According to r2SCAN ΔSCF on r2SCAN+rVV10 geometries, a C atom (bonded to 3 H and N; one of 8 alike) of intact adsorbed Sn(NMe2)4 on α-cristobalite SiO2(101) with 4.9 F per nm² (coverage 0.61 per nm²) (remark: its lab check passed, but had no case like this) has a core-level C 1s binding energy (from the vacuum level of the adsorbate-free surface, calibrated to one measured line) of 291.78 eV. According to HSE06 hybrid DFT, a germanium monovacancy near the interface of GeO2 with the (001) face of germanium (8.4 Å into the Ge from interface 2, at a site bonded to 4 Ge) (remark: one site in one model; one charge is only metastable; not converged with the cell's size; this method missed its lab check) has a transition level above valence band of Ge (+1/0) of -0.34 eV, a transition level below conduction band of Ge (+1/0) of 1.00 eV, a transition level above valence band of amorphous GeO2 (+1/0) of 2.86 eV, a transition level below conduction band of amorphous GeO2 (+1/0) of 2.32 eV, a transition level above valence band of Ge (-3/-4) of 0.91 eV and a transition level below conduction band of Ge (-3/-4) of -0.24 eV. At the detailed balance with unit sticking on rev-vdW-DF2 level, Al(C2H5)Cl2 adsorbate on Al/Cu-terminated η2-CuAl(001) slab (axes b < c < a) (remark: this method missed its lab check on binding energies) shows a log10 of the desorption rate constant in s⁻¹ (200 °C) of -4.3, a log10 of the desorption rate constant in s⁻¹ (300 °C) of -0.5 and a log10 of the desorption rate constant in s⁻¹ (400 °C) of 2.1. According to r2SCAN ΔSCF on r2SCAN+rVV10 geometries, a C atom (bonded to 3 H and N; C-N 1.47 Å; one of 2 alike) of intact adsorbed ZrCp(NMe2)3 on 2×1-reconstructed Si(100) slab with both atoms of every dimer singly F-terminated (coverage 0.85 per nm²) (remark: not checked against measurements; at best metastable, as a reacted form is lower) has a core-level C 1s binding-energy shift (relative to C bonded to 3 H and N in gaseous ZrCp(NMe2)3) of 0.52 eV, an initial-state part of the C 1s shift (relative to C bonded to 3 H and N in gaseous ZrCp(NMe2)3) of 2.12 eV and a final-state (screening) part of the C 1s shift (relative to C bonded to 3 H and N in gaseous ZrCp(NMe2)3) of -1.60 eV. At the optB88-vdW//rev-vdW-DF2 level, the reaction Co(iPr-amd)2(g) + Si2Cl6(g) → CoSi2(s) + 6 C2H4(g) + 4 HCN(g) + 6 HCl(g) (iPr-amd: N,N'-diisopropylacetamidinate) (remark: this method missed its lab check, putting depositions too far uphill) shows an electronic reaction energy of 14.84 eV, a reaction free energy with each gas at 1 bar (200 °C) of 3.01 eV, a reaction free energy with each gas at 1 bar (300 °C) of 0.86 eV and a reaction free energy with each gas at 1 bar (400 °C) of -1.27 eV. According to r2SCAN ΔSCF, Al on Ga's site next to Zr on Ga's site in β-Ga2O3 [C2/m] (charge +1, on the Ga site with 6 O at 1.94 to 2.07 Å, atom: Zr with 6 O at 2.02 to 2.20 Å, part of the defect) (remark: such values missed their lab check, which had only other elements) has a core-level Zr 3d binding-energy shift (relative to Zr on Ga's site at charge +1) of 0.02 eV, an initial-state part of the Zr 3d shift (relative to Zr on Ga's site at charge +1) of 0.01 eV and a final-state (screening) part of the Zr 3d shift (relative to Zr on Ga's site at charge +1) of 0.01 eV. According to GGA-PBEsol, polar orthorhombic (Pca21) HfO2 with Ba on 3.12% of the cation sites and Mo on 3.12% of the cation sites (stress-free, one quasi-random Hf30BaMoO64 cell, uniform polarization reversal through the tetragonal structure) (remark: the same calculation in r2SCAN+rVV10 missed its lab check; real films switch at far lower fields) has an intrinsic coercive field from the path's steepest slope (forward) of 12.4 MV/cm and an intrinsic coercive field from the path's steepest slope (backward) of 12.4 MV/cm. At the HSE06 on r2SCAN geometries level, an In atom (neighbours O at 2.13, 2.14, 2.14, 2.21 and 2.21 Å; H at 1.92 Å; nearest metal Ga at 3.17 Å; 1.92 Å from the defect) at interstitial H (charge -1; as H on metal; nearest metals In at 1.9 Å, In at 1.9 Å, In at 2.8 Å, Ga at 3.0 Å and Ga at 3.1 Å) in amorphous 2:3:1 indium-gallium-zinc oxide (remark: such values missed their lab check, which had only other elements; a learned potential made the glass; usually not the lowest form at this charge; includes a lasting rearrangement of the glass) shows a quadrupole coupling C_Q of ¹¹⁵In of 132 MHz and a field-gradient asymmetry η of 0.44. At the optB86b-vdW on r2SCAN geometries level, Zn migration by the interstitial mechanism in Ni2Si [Pnma] (axes b < a < c) (remark: not checked against measurements) shows a migration barrier (along [010]) of 0.76 eV, a migration barrier (in all three dimensions) of 1.06 eV, a solution energy at the highest saddle (against bulk Zn) of 4.39 eV, an energy of the true interstitial above the lowest form, where it takes a host atom's site of 0.56 eV and a migration barrier as a true interstitial, never resting on a host atom's site of 0.51 eV. At the RPBE//r2SCAN+rVV10 level, the reaction HCl(g) → Cl(surface) + 1/2 H2(g) on 4H-SiC(11-20) with 18.6 Cl per nm² adsorbed onto the initially bare surface (1.07 nm² cell) (remark: r2SCAN+rVV10 missed its lab check on metals; a rebuilt layer, which a real surface needn't reach) shows a mean reaction energy (from zero up to this coverage) of -0.19 eV. According to RPBE//rev-vdW-DF2, the elementary step CCCH2CH2C(O)O* + O* → CCCH2CHC(O)O* + OH* on Ir(100) (remark: the barrier may be too low, as DFT didn't follow the whole path) has an activation barrier from the separately adsorbed reactants of 1.61 eV. At the r2SCAN meta-GGA level, In substituting for Ti in amorphous Ti42Si8N50 (mean over sites) (remark: not checked against measurements; a learned potential made the glass; sites were chosen for an easy hop of the host's atom) shows a barrier to hop into a neighbouring Ti vacancy of 0.56 eV. At the PBEsol on HSE06 geometries level, Zn on Al's site next to interstitial H in α-Al2O3 [R-3c] (charge -1, spin 1/2, about C3 symmetry, nucleus: Zn with 1 H at 1.77 Å and 6 O at 1.99 to 2.15 Å, part of the defect, 1.77 Å from the atom with the most spin) (remark: this charge is never the stable one; the isotropic part lacks core polarization) shows an isotropic ⁶⁷Zn hyperfine coupling a of 1.93 MHz and an axial ⁶⁷Zn hyperfine coupling b (A∥ = a + 2b) of 6.93 MHz. According to r2SCAN meta-GGA, tantalum trialuminide [#139] (D022 structure, in shear on (001) along [110], other stresses relaxed) (remark: past the first instability in r2SCAN) has a strain energy (at 21% shear strain) of 218.7 meV/atom, a strain energy (at 24.5% shear strain) of 278.5 meV/atom, a strain energy (at 28% shear strain) of 337.9 meV/atom, a strain energy (at 31.5% shear strain) of 396.9 meV/atom and a strain energy (at 35% shear strain) of 454.9 meV/atom. At the G0W0@ωB97X-D3(BJ)//ωB97X-D3(BJ) level, gaseous W(NH2)2 (name: diamidotungsten) (remark: not checked against measurements; a ground state's spin is unsure) shows a binding energy of occupied level 1 (counted from the highest, with levels of like energy grouped) of 7.3 eV, a binding energy of occupied level 2 (counted from the highest, with levels of like energy grouped) of 7.4 eV, a binding energy of occupied level 3 (counted from the highest, with levels of like energy grouped) of 7.8 eV, a binding energy of occupied level 4 (counted from the highest, with levels of like energy grouped) of 8.2 eV, a binding energy of occupied level 5 (counted from the highest, with levels of like energy grouped) of 9.6 eV and a binding energy of occupied level 6 (counted from the highest, with levels of like energy grouped) of 9.9 eV. According to HSE06 on r2SCAN+rVV10 geometries, monoclinic HfO2, space group P21/c, doped with beryllium (3.12% of cation sites) and containing 1.56% compensating oxygen vacancies (clamped to the polar phase's (001) plane at -2% biaxial strain, in its own lowest orientation, one quasi-random Hf31BeO63 cell) (remark: not checked against measurements) has a computed band gap (counting any defect levels) of 5.41 eV.